At the r2SCAN0 level, KCaSb in P4/nmm shows a calculated minimum direct band gap of 3.243 eV and a median ħω of optical transitions of 5.077 eV.
According to HSE06, AgNaSn2I6 in R3 has a formation energy from the elements of -0.73 eV/atom.
At the rVV10 level, PS in C2/c (pressurized to 3 GPa) shows a calculated energy gap of 1.47 eV.
At the PBEsol level, ZnCd3S2Te2 in Cm shows a θ_D^el of 198.6 K.
According to PBEsol, PdSnF6 in R-3m has a crystallographic density D_x of 5.426 g cm⁻³, an average nearest-neighbor distance of 2.011 Å, a unit-cell parameter a of 7.225 Å, a lattice constant c of 6.888 Å and an avg. NN distance at the Sn site (12 neighbors) of 2.686 Å.
According to PBEsol, FrCsAgGaF6 in F-43m (remark: doubtful) has a harmonic mean of the directional hole effective masses of 2.226 m0.
At the WC level, Mg2CdSe2Te in Cmc21 (-3% uniaxial strain along [100], other dimensions held) shows a strain energy E_s of 5.386 meV/atom and a uniaxial stress (tension positive) of -1.993 GPa.
At the Hartree-Fock level, LiScNiSi in F-43m (+2.4% isotropic strain within the (001) plane) shows an average volume per atom of 14.6 Å^3/atom.
According to HSE06, BaSr2Tl3S3Cl3 in Cm (+1% isotropic strain within the (001) plane) has a calculated energy gap of 3.37 eV.
At the PBEsol level, ScRh2Si2 in I4/mmm shows a near-Fermi-level density of states (DOS, window half-width ≈ 0.2 eV) of 0.419 states/eV per atom, an isotropic shear modulus μ (Hill approximation) of 86.17 GPa, an E_VRH of 222.6 GPa, a c11 of 280.2 GPa, a c12 of 142.5 GPa and a c13 of 110.8 GPa.
According to WC, Nb5Al in Cmmm has a near-Fermi-level density of states (DOS, window half-width ≈ 0.2 eV) of 0.914 states/eV per atom.
According to r2SCAN-L, SrCaSb4 in P-1 has a near-Fermi-level density of states (DOS, window half-width ≈ 0.4 eV) of 0.289 states/eV per atom and a ΔH_mix relative to SrSb2 (P21/m) and CaSb2 (P21/m) of 8.482 meV/atom.